alpha-Ga2O3 (R-3c), Ni on Ga's site, charge -1, 2 unpaired electrons, no free-carrier scattering, 1e20 defects/cm³ / PBEsol (partly with r2SCAN force constants) + T-matrix and Boltzmann transport (remark: the same calculation in r2SCAN missed its lab check on dopants that give free carriers; the defect's scattering is probably a little low; leaves out scattering by the defect's spin or reorientation) / phonon thermal conductivity normal to the c-axis at 300 K 14.8 W/m-K / c-axis lattice thermal conductivity κ$_{L}$ at 300 K 15.3 W/m-K
wurtzite GaN (P6$_{3}$mc, #186), iron interstitial defect, charge +1, 3 unpaired electrons, no free-carrier scattering, averaged over directions / r2SCAN + T-matrix and Boltzmann transport (remark: this method missed its lab check on dopants that give free carriers; the defect's scattering is probably a little low; leaves out scattering by the defect's spin or reorientation) / lattice thermal conductivity at 300 K for a defect concentration of 1 × 10¹⁷ cm⁻³ 240 W/m-K / lattice thermal conductivity (LTC) with 1 × 10^18 defects/cm^3 at T = 300 K 235 W/m-K / lattice thermal conductivity (LTC) with 1 × 10^19 defects/cm^3 at T = 300 K 198 W/m-K / lattice contribution to the thermal conductivity at 300 K with 1 × 10²⁰ defects per cm³ 103 W/m-K / lattice part of the thermal conductivity at 300 K with 1 × 10²¹ defects per cm³ 36.4 W/m-K
4H-SiC, chromium interstitial defect, 4H polytype, charge +1, 1 unpaired electron, no free-carrier scattering, averaged over directions / PBEsol (partly with r2SCAN force constants) + T-matrix and Boltzmann transport (remark: the same calculation in r2SCAN missed its lab check on dopants that give free carriers; the defect's scattering is probably a little low; leaves out scattering by the defect's spin or reorientation) / lattice thermal conductivity at 300 K for a defect concentration of 1 × 10¹⁷ cm⁻³ 425 W/m-K / lattice thermal conductivity (LTC) with 1 × 10^18 defects/cm^3 at T = 300 K 419 W/m-K / lattice thermal conductivity (LTC) with 1 × 10^19 defects/cm^3 at T = 300 K 373 W/m-K / lattice contribution to the thermal conductivity at 300 K with 1 × 10²⁰ defects per cm³ 219 W/m-K / lattice part of the thermal conductivity at 300 K with 1 × 10²¹ defects per cm³ 86.0 W/m-K
monoclinic HfO2 (P21/c), Co on Hf's site, charge -2, 3 unpaired electrons, no free-carrier scattering, 1e20 defects/cm³, axes a < b < c / r2SCAN + T-matrix and Boltzmann transport (remark: this method missed its lab check on dopants that give free carriers; the defect's scattering is probably a little low; leaves out scattering by the defect's spin or reorientation; the host's anharmonic force constants fit less well than usual) / lattice thermal conductivity along the a axis at 300 K 11.3 W/m-K / κ$_{L}$ along b at 300 K 12.5 W/m-K / lattice thermal conductivity perpendicular to the ab plane at 300 K 9.78 W/m-K
zinc-blende GeSi (F-43m), Rh on Ge's site, ordered model, neutral, 1 unpaired electron, 1e20 defects/cm³ / HSE06 (partly with r2SCAN force constants) + T-matrix and Boltzmann transport (remark: the same calculation in r2SCAN missed its lab check; leaves out scattering by the defect's spin or reorientation; rough, as its electronic state depends on the k-points; the real, disordered material conducts heat much less well) / κ$_{lat}$ at 300 K with the defects modeled as pure mass disorder 104 W/m-K / lattice thermal conductivity κ$_{L}$ at 300 K including only the force-constant perturbation of the defect 32.0 W/m-K
zincite (ZnO), platinum on the zinc site, charge -1, 1 unpaired electron, Pt relaxed off the site, no free-carrier scattering, 1e20 defects/cm³, averaged over directions / HSE06 (partly with r2SCAN force constants) + T-matrix and Boltzmann transport (remark: the same calculation in r2SCAN missed its lab check on dopants that give free carriers; leaves out scattering by the defect's spin or reorientation) / κ$_{lat}$ at 300 K with the defects modeled as pure mass disorder 33.4 W/m-K
c-BN, molybdenum interstitial defect, neutral, 1e20 defects/cm³ / HSE06 (partly with r2SCAN force constants) + T-matrix and Boltzmann transport (remark: the same calculation in r2SCAN missed its lab check; from a small supercell, whose images affect the defect strongly) / LTC at 300 K with a 20 nm boundary MFP 43.5 W/m-K / LTC at 300 K with a 100 nm boundary MFP 78.0 W/m-K / LTC at 300 K with a 1000 nm boundary MFP 106 W/m-K
ZnTe (F-43m), As on Zn's site, charge +1, no free-carrier scattering, 1e20 defects/cm³ / PBEsol (partly with r2SCAN force constants) + T-matrix and Boltzmann transport (remark: the same calculation in r2SCAN missed its lab check on dopants that give free carriers; from a small supercell, whose images affect the defect strongly) / κ$_{lat}$ at 300 K with the defects modeled as pure mass disorder 21.5 W/m-K